Calculated properties

We ran GGA-PBEsol on BaAgGe (P-6m2) (remark: doubtful: two programs disagree under PBEsol) and found that its resistivity from phonons at 300 K (in the basal plane) is 60.75 μΩ cm, its resistivity from phonons at 300 K (along c) is 202.0 μΩ cm and its electron-phonon coupling constant λ is 0.986.